First-principles data

- non-crystalline Al$_{0.75}$Si$_{0.25}$O$_{x}$: r2SCAN+rVV10 (remark: a learned potential made the glass) harmonic heat capacity (500 K) 1.00 J/(g K), harmonic heat capacity (600 K) 1.06 J/(g K)
- non-crystalline As–Te (31 at.% As and 69 at.% Te): r2SCAN+rVV10 (remark: a learned potential made the glass; its conductivities tend to be high) Cahill-Pohl minimum thermal conductivity at 300 K 0.25 W/(m K), Cahill-Pohl minimum thermal conductivity at high temperature 0.25 W/(m K), longitudinal speed of sound 2.21 km/s, transverse speed of sound 1.21 km/s
- non-crystalline zinc-tin-oxygen (20 at.% Zn, 20 at.% Sn and 60 at.% O), C replacing O: HSE06 (remark: this method failed its lab check; a learned potential made the glass; often metastable) standard deviation over sites of the transition level above valence band (0/-1) 0.48 eV, standard deviation over sites of the transition level above valence band (-1/-2) 0.40 eV, standard deviation over sites of the transition level above valence band (+2/0) 0.23 eV, standard deviation over sites of the transition level above valence band (0/-2) 0.27 eV
- non-crystalline hafnium-silicon-oxygen (16.7 at.% Hf, 16.7 at.% Si and 66.7 at.% O), Ti replacing Hf, mean over sites: HSE06 (remark: this method failed its lab check; a learned potential made the glass) effective correlation energy U (charge -1) 1.78 eV